When an O atom (neighbours Ga at 1.89 Å (which has 5 O), Ga at 1.90 Å (3 O), Zn at 1.95 Å (4 O); 2.78 Å from the defect) at an O vacancy (charge +1; the missing O was bonded to 1 Ga and 2 Zn; nearest metals Ga at 1.6 Å, Zn at 1.9 Å, Zn at 2.1 Å, Ga at 2.9 Å and Zn at 3.4 Å) in amorphous gallium-zinc oxide (1:2 Ga:Zn) is calculated with HSE06 on r²SCAN geometries (remark: a learned potential made the glass; this form is never the stable one in HSE06), the integrated s spin density within the atom's PAW sphere is 0.007 electrons and the atomic p spin population (PAW sphere) is 0.047 electrons.